Computed values

The neutral Ti_Mn defect in monoclinic TiMnO₄ (titanium manganese oxide) in P2₁/c (cell size N_atoms = 36) was studied in GW (G₀W₀@r2SCAN), where its calculated largest energy gap near the Fermi level equals 2.095 eV and its calculated HOMO-LUMO energy gap ΔEHL equals 2.095 eV. The Cu_Zn defect in rhombohedral Sr₃ZnPtO₆ (strontium zinc platinum oxide) in R3̄c (1-in-4 replacement) was studied in r2SCAN+D3(BJ), where its total spin moment per cell equals 1 μ_B and its highest spin magnetic moment among all atomic sites equals 0.631 μ_B. Within HSE06, the (100) surface of ScCuB in Cmcm (6.8 Å film) is found to have a calculated Eg of 0.0 eV. The neutral S_Te defect (site 2 of 2) in monoclinic Ge₇S₂Se₃Te₂ in Cm (cell size N_atoms = 42) was studied in r2SCAN, where its average outward relaxation of the first-neighbor shell around the defect equals -0.086 Å and its max. displacement of host atoms equals 0.254 Å. Within HISS, the (112̄0) hexagonal V₄InC₂Sb surface in P6̄m2 (6.1 Å thick film) (remark: doubtful: it includes the strain energy of another functional's geometry) is found to have an E_surf of 1.9 J m-2. orthorhombic LaRu₂GeN in Cmcm was studied in PBEsol, where its incompressibility equals 178 GPa. The Fe_Ti defect (site 4 of 7) in rhombohedral HfTi₇C₄N₄ in R3m (Fe doping level: 4.76%) was studied in r2SCAN, where its DOS within ~0.4 eV of EF equals 0.280 states/eV per atom, its near-EF spin polarization equals -4.09 %, its total spin moment per cell equals 4.412 μ_B and its highest spin magnetic moment among all atomic sites equals 3.406 μ_B. Within HSE06, a (101̄0)-oriented surface of hexagonal GdPdSb (gadolinium palladium antimonide) in P6₃mc (11.8 Å thick film) is found to have a DOS within ~0.2 eV of EF of 0.134 states/eV per atom, a near-EF spin polarization of 64.73 % and a highest spin magnetic moment among all atomic sites of 7.112 μ_B. The Pb_In defect (site 1 of 3) in tetragonal In₅Al₂As₇ (indium aluminum arsenide) in I4̄m2 (1-in-10 replacement) was studied in MS2, where its calculated HOMO-LUMO energy gap ΔEHL equals 0.000 eV. Within HSE06, the neutral V_Al defect (site 2 of 3) in orthorhombic intermetallic PtCuAl₆ in Pmmm (32-atom supercell, elemental reference states) (remark: doubtful: it includes the strain energy of another functional's geometry) is found to have a ΔEf of 1.1 eV. Ba2LaRuS3O3 in Fmm2 was studied in PBEsol, where its magnetization M equals 0.2 μB per atom. Within r2SCAN, a (100)-oriented surface of monoclinic Au₃Sn₂Sb (gold tin antimonide) in C2/c (10.2 Å thick film) is found to have a mean nearest-neighbor separation of 2.760 Å, a slab thickness d between the centres of the outermost atoms of 6.880 Å and a shortest interatomic contact of 2.685 Å. HfCoAl5 in P4/mmm was studied in PBEsol, where its DOS within ~0.4 eV of EF equals 0.350 states/eV per atom. The (100) surface of TiNb5 in Cmmm (4.6 Å film) was studied in HSE06, where its calculated Eg equals 0.0 eV. Cr substituting for Ru in Ba3ZrRu2O9 in P63/mmc (1 in 4) was studied in HSE06 (remark: doubtful: the cell isn't fully relaxed), where its substitution energy E_sub equals -5.3 eV. A neutral N interstitial in RuRhAl12 in Amm2 (28-atom cell, from the pure elements) was studied in PBEsol, where its ΔEf equals -1.6 eV.